Bi4Ti3O12 in C2/m, at 8 GPa by HSEsol -> calculated minimum direct energy gap 3.874 eV
Mg2CdZn3O6 in Cm, +1% biaxial strain in the (001) plane by PBEsol -> cell parameter a 17.28 angstrom, lattice parameter b 3.305 angstrom, unit-cell parameter c 5.615 angstrom, density ρ 5.002 g/cm³, mean distance to the closest neighbouring atom 1.983 angstrom, minimum distance from Cd to its nearest neighbors 2.145 angstrom
ordered TiSi0.5Ge0.5 in #51, under biaxial strain of +1% in the (010) plane by r2SCAN -> DOS within ~0.2 eV of EF 0.392 states/eV per atom, strain energy Es 2.054 meV atom⁻¹, mean biaxial stress (tension positive) 1.831 GPa
Li5O5Ta in #12, +1.6% [100] uniaxial strain by HSE06 -> calculated Eg 5.23 eV
HfN3NbZr in #156, under biaxial strain of +1% in the (0001) plane by PET-OMat-S (machine-learned potential) -> mean atomic volume 11.7 Å3/atom
AgCoO2 in #166 by PBE -> calculated minimum direct energy gap 0.473 eV
L12 Fe3Ge by PBE -> density ρ 8.183 g/cm³, mean distance to the closest neighbouring atom 2.583 angstrom, cell parameter a 3.653 angstrom, average nearest-neighbor distance at the 12-coordinate Ge site 2.583 angstrom [observed: a = 3.66 Å (cubic L1_2 (ε1))]
WIrO6 in P4/mmm, +1% biaxial strain in the (100) plane by PBE -> unit-cell parameter c 3.828 angstrom, density ρ 7.097 g/cm³, mean distance to the closest neighbouring atom 1.903 angstrom, minimum distance from Ir to its nearest neighbors 1.899 angstrom, maximum first-shell Ir–neighbour separation r_max 1.914 angstrom, perpendicular strain ε⊥ along the (100) normal -0.779 %
ordered W0.5Mo0.5N in #156, at a pressure of 6 GPa by PBEsol -> DOS within ~0.2 eV of EF 0.330 states/eV per atom
Zr3Si5C8 in P-4, +1.5% biaxial strain in the (100) plane by PBE -> hole effective mass (harmonic mean over directions) 0.735 mₑ
Y2TaNO8 in Cm by PBE (remark: doubtful) -> hole effective mass (harmonic mean over directions) 4.249 mₑ
C15 LaNi2 in Fd-3m, -1.5% biaxial strain in the (001) plane by PET-OMAD-S (machine-learned potential) -> strain energy Es 2.194 meV atom⁻¹, mean biaxial stress (tension positive) -1.581 GPa
Al4TaTi in #38 by r2SCAN -> formation energy per atom -0.39 eV atom⁻¹
InPbSe2 in #123 by LDA -> DOS within ~0.2 eV of EF 0.324 states/eV per atom, mean carrier speed at the Fermi energy 5.934 10⁵ m/s
Cu9NiPt2 in #123 by PBEsol (remark: doubtful) -> DOS within ~0.4 eV of EF 0.486 states/eV per atom
Hf2O7Pb3 in #139 by PBE -> calculated minimum direct energy gap 2.116 eV
moncheite (PtTe2) by PBE -> min. optical phonon freq. at Γ (imag. as negative) 102.0 cm⁻¹
NbW in #65 by PBE -> density ρ 13.60 g/cm³, mean distance to the closest neighbouring atom 2.795 angstrom, cell parameter a 3.235 angstrom, lattice parameter b 4.559 angstrom, unit-cell parameter c 4.582 angstrom, average nearest-neighbor distance at the 8-coordinate W site 2.800 angstrom
Ge2SSe, sheet, +4% uniaxial strain along a shortest lattice vector by PBEsol -> electron affinity χ 3.63 eV
Te2W, 2D form, in-plane εxx = εyy = -0.8% by PBE0@PBE -> calculated minimum direct energy gap 2.540 eV
rock-salt OZn in #225, under biaxial strain of +1.5% in the (001) plane by LDA -> strain energy Es 3.970 meV atom⁻¹, mean biaxial stress (tension positive) 4.342 GPa
Al2InN5Sc2 in #166, under biaxial strain of -3.6% in the (11-20) plane by PBE -> unit-cell parameter c 36.73 angstrom, density ρ 5.429 g/cm³, mean distance to the closest neighbouring atom 2.080 angstrom, minimum distance from Sc to its nearest neighbors 2.160 angstrom, maximum first-shell Sc–neighbour separation r_max 2.206 angstrom, perpendicular strain ε⊥ along the (11-20) normal 2.101 %
Mo3CrN4 in C2/m by AM05 -> DOS within ~0.4 eV of EF 0.545 states/eV per atom, largest local magnetic moment (spin contribution) 0.884 μB
F4KMnRb in #107 by SevenNet-0+D3(BJ) (machine-learned potential) -> mean atomic volume 17.6 Å3/atom